Formula  Space group  System  Functional  Remark  Result
transition state of the gas-phase silylation Pt(CH3)2(cod) + SiH2Cl2 → Pt(SiHCl2)(CH3)(cod) + CH4  -  singlet path, step 1 of 2; cod: 1,5-cyclooctadiene  ωB97X-D3(BJ)  -  Pt-C bond length (bond that breaks during the reaction) 2.08 Å; Mayer bond index of the Pt-C bond that the reaction cleaves 0.96; H-Si bond length (bond that breaks during the reaction) 1.56 Å; Mayer bond index of the H-Si bond that the reaction cleaves 0.73; platinum–silicon distance for the bond that the reaction forms 2.61 Å; Pt–Si Mayer BO (bond made in the reaction) 0.36
bare (111)-oriented iridium surface  -  Ru atom (bonded to 6 C, and to 4 Ir of the surface) of intact adsorbed RuCp2, 0.98 nm⁻² coverage  r2SCAN ΔSCF on r2SCAN+rVV10 geometries  its lab check passed, but had no case like this; partly dissociated, with a bond stretched by over 18%; its calibration, in a metal, may not carry over; at best metastable, as a reacted form is lower; less sure for a transition metal in a compound  Ru 3d5/2 core-level binding energy relative to E_F (calibrated against one experimental peak) 279.94 eV
PtSi  Pnma, orthorhombic  freestanding nanowire (growth direction [010], diameter 1.35 nm), modeled as a periodic Pt₁₇Si₁₇ cell of 34 atoms  r²SCAN  -  Fermi-level DOS per atom 0.480 states/(eV atom)
wurtzite AlN  -  vacancy–hafnium complex (V_Al–Hf_Al), charge -1, spin 1/2, about C1 symmetry, nucleus: N with 3 Al at 1.87 to 1.89 Å, with the most spin  HSE  -  nitrogen-14 hyperfine interaction tensor eigenvalue closest to zero -8.53 MHz; nitrogen-14 hyperfine interaction tensor eigenvalue with the middle absolute value -8.66 MHz; principal ¹⁴N hyperfine coupling constant of largest magnitude 105 MHz; core polarisation term of the ¹⁴N isotropic HFCC -37.4 MHz
the reaction Co(CO)4* → Co(CO)3* + CO* on Co/Si-terminated CoSi(100) precovered with 2.6 N(CH3)2 per nm²  -  1.17 nm² cell  r2SCAN+rVV10//rev-vdW-DF2  the same calculation in rev-vdW-DF2 missed its lab check on clean surfaces' barriers; the barrier may be too high, as the path starts above the reactants' lowest state; the saddle is mainly another motion than the bond's breaking; the slab's lower magnetic state isn't used; the clean surface's value is doubtful  transition-state energy relative to that on the clean surface, both referenced to the gas phase 0.56 eV
polar orthorhombic (Pca21) ZrO2 with Mg on 6.25% of the cation sites and compensating vacancies on 3.12% of the O sites  -  (001) film at +2% biaxial strain, one quasi-random Zr30Mg2O62 cell, uniform polarization reversal through the tetragonal structure  r2SCAN+rVV10  not checked against measurements; the tetragonal structure is distorted  energy barrier to polarisation reversal, ΔE_b 15.2 meV per formula unit; energy offset of the reversed-polarization state from the starting state, without dopant migration 2.0 meV per formula unit; c-axis spontaneous polarization, half the polarization change on switching 37.9 μC cm⁻²
added argon atom in amorphous Ti₃₅Si₂₂N₄₃  -  avg. over cells, w/o ZPE  RPBE on rescaled r2SCAN geometries  not checked against measurements; a most stable site has a host atom moved to another place, and a lower one may have been missed; a learned potential made the glass  incorporation energy at the most stable site per atom, relative to Ar gas 2.62 eV
acetic acid adsorbed on bare Ge(111), with adatoms and rest atoms (2×2)  -  undissociated, 0.60 molecules/nm²  r2SCAN+rVV10  this method missed its lab check; at best metastable, as a reacted form is lower in r2SCAN+rVV10  ΔE_ads (negative means binding) -0.48 eV
amorphous phase of In-Ga-Zn-O with 1:1:4 cation stoichiometry  -  O atom (bonded to 2 In, 1 Ga and 1 Zn; 3.88 Å from the defect) at an O vacancy with one H 3.0 Å away (charge -1; as H on metal; the missing O was bonded to 1 In and 2 Zn; the metals nearest to the vacant site are In at 1.5 Å, Zn at 1.7 Å, Zn at 2.6 Å, Ga at 3.1 Å and Zn at 3.1 Å)  r²SCAN  not checked against measurements; a learned potential made the glass; metals trap two of the electrons, and in HSE06 such forms are almost never as stable as charge +1; without the cell's charged background, about 0.2 eV higher per unit of positive charge; with the core hole its sign may differ  ΔE_B(O 1s, initial state) with respect to the pristine-film O average -0.13 eV; defect-induced initial-state shift in the O 1s binding energy of the same atom 0.06 eV
amorphous indium zinc oxide with an atomic In:Zn ratio of 5:1  -  O atom (bonded to 3 In; to 4 In without the defect; 3.65 Å from the defect) at interstitial H (charge -1; as a hydroxyl; nearest metals In at 2.7 Å, In at 2.7 Å, In at 2.9 Å, In at 3.3 Å and In at 3.3 Å)  r²SCAN  such values missed their lab check; a learned potential made the glass; metals trap two of the electrons, and in HSE06 such forms are almost never as stable as charge +1; includes a lasting rearrangement of the glass  C_Q(¹⁷O) 6.15 MHz; asymmetry parameter of the nuclear quadrupole interaction 0.46
amorphous gallium zinc oxide with an atomic Ga:Zn ratio of 1:5  -  Zn atom (bonded to 4 O; 2.57 Å from the defect) (the lower in shift of 2 such) at interstitial H (charge +1; as a hydroxyl; nearest metals Zn at 2.3 Å, Zn at 2.3 Å, Zn at 2.5 Å, Zn at 2.6 Å and Zn at 2.6 Å)  r²SCAN  not checked against measurements; a learned potential made the glass; without the cell's charged background, about 0.2 eV higher per unit of positive charge; with the core hole its sign may differ  ΔE_B(Zn 1s, initial state) with respect to the pristine-film Zn average 0.28 eV; defect-induced initial-state shift in the Zn 1s binding energy of the same atom 0.13 eV
CW  P6̄m2, hexagonal  Sn solute, element-rich limits at μ_i = μ_i(pure element) or where a vacancy formation energy reaches zero, other compounds neglected  optB86b-vdW on r2SCAN geometries  the same calculation in r2SCAN missed its lab check  Q (V_W mechanism, equilibrium, W-rich, from the most stable site) 9.79 eV; Q (V_W mechanism, equilibrium, C-rich, from the most stable site) 9.30 eV